DFT results

| compound | symmetry | theory | result |
|---|---|---|---|
| TiAgZn4 | P6/mmm | DFT-r2SCAN | mean Bader charge (Ti) 1.29 e; mean Bader charge (Ag) -0.39 e; mean Bader charge (Zn) -0.23 e |
| CrNa₂O₄ | #63 | DFT-r2SCAN | mean Bader charge (Na) 0.90 e; mean Bader charge (Cr) 2.18 e; mean Bader charge (O) -0.99 e |
| Ga₃PtSc₄ | #123 | DFT-r2SCAN | mean Bader charge (Sc) 1.47 e; mean Bader charge (Pt) -1.91 e; mean Bader charge (Ga) -1.32 e |
| CaY3Fe | Pm-3m | DFT-r2SCAN | mean Bader charge (Ca) 1.09 e; mean Bader charge (Y) 0.80 e; mean Bader charge (Fe) -3.47 e |
| Cr₄Ir₇Rh | #2 | DFT-r2SCAN | mean Bader charge (Cr) 0.94 e; mean Bader charge (Rh) -0.06 e; mean Bader charge (Ir) -0.53 e |
| GaNb₅P₂ | #140 | DFT-r2SCAN | mean Bader charge (Nb) 0.82 e; mean Bader charge (Ga) -1.13 e; mean Bader charge (P) -1.48 e |
| AgCa₅Pd₂ | #140 | DFT-r2SCAN | mean Bader charge (Ca) 1.25 e; mean Bader charge (Pd) -1.96 e; mean Bader charge (Ag) -2.27 e |
| Sr2MnBr6 | P21/c | r2SCAN+U+rVV10 | mean Bader charge (Sr) 1.61 e; mean Bader charge (Mn) 1.34 e; mean Bader charge (Br) -0.76 e |
| Cu₂NiZr₃ | #65 | DFT-r2SCAN | mean Bader charge (Zr) 1.27 e; mean Bader charge (Ni) -1.49 e; mean Bader charge (Cu) -1.16 e |
| LiPbAcTe3 | P21/m | r2SCAN+rVV10 | mean Bader charge (Li) 0.87 e; mean Bader charge (Pb) 0.80 e; mean Bader charge (Ac) 1.90 e; mean Bader charge (Te) -1.19 e |
| Ca₂Ga₅Pd | #63 | DFT-r2SCAN | mean Bader charge (Ca) 1.39 e; mean Bader charge (Pd) -1.12 e; mean Bader charge (Ga) -0.33 e |
| Ag5ZnIn | P4/mmm | DFT-r2SCAN | mean Bader charge (Ag) -0.14 e; mean Bader charge (Zn) 0.27 e; mean Bader charge (In) 0.43 e |
| Br₈Hg₂PdTl₂ | #12 | r2SCAN+rVV10 | mean Bader charge (Tl) 0.72 e; mean Bader charge (Hg) 0.71 e; mean Bader charge (Pd) 0.46 e; mean Bader charge (Br) -0.42 e |
| Y2Pt3Al4Ge | P-4m2 | DFT-r2SCAN | mean Bader charge (Y) 1.78 e; mean Bader charge (Pt) -3.20 e; mean Bader charge (Al) 1.82 e; mean Bader charge (Ge) -1.24 e |
| LiCeOSe | P4/nmm | DFT-r2SCAN | mean Bader charge (Li) 0.87 e; mean Bader charge (Ce) 2.03 e; mean Bader charge (O) -1.33 e; mean Bader charge (Se) -1.57 e |
| CsNiSe₃U | #63 | r2SCAN+rVV10 | mean Bader charge (Cs) 0.80 e; mean Bader charge (Ni) 0.31 e; mean Bader charge (U) 1.89 e; mean Bader charge (Se) -1.00 e |